Computed values

Compound, Space group, System, Functional, Result, lab value
SiGe7, P-4m2, -2% uniaxial strain along [110], SCAN, calculated minimum direct band gap 0.445 eV, -
cubic RbBaHgBi, "F-43m, No. 216", using the KBaHgBi cell parameters, HSEsol, calculated minimum direct band gap 1.365 eV, -
triclinic Ca4AsP11, "P1, No. 1", biaxially strained by -2% in the (100) plane, HSE06, calculated minimum direct band gap 2.000 eV, -
monoclinic Mg2CdZnS4, "Cm, No. 8", -, HSE06, calculated minimum direct band gap 3.402 eV; directionally averaged hole effective mass (harmonic mean) 0.599 m_0; GH 22.22 GPa; Hill Young's modulus EH 59.57 GPa; Hill-averaged Poisson ratio 0.340; longitudinal sound speed in the polycrystalline material 5.318 km s⁻¹, -
cubic K2GeF6, "Fm-3m, No. 225", -, HSE06@PBE, calculated minimum direct band gap 8.719 eV, -
tetragonal KAlTe2, "I-42d, No. 122", -, LDA, calculated minimum direct band gap 2.018 eV, -
tetragonal RbNaMgCl4, "I4mm, No. 107", -, OFR2, calculated minimum direct band gap 5.051 eV, -
orthorhombic Ga2S3, "Imm2, No. 44", biaxially strained by +1% in the (001) plane, B1WC, calculated minimum direct band gap 2.629 eV, unstrained Ga2S3 (Cc): band gap 2.8 eV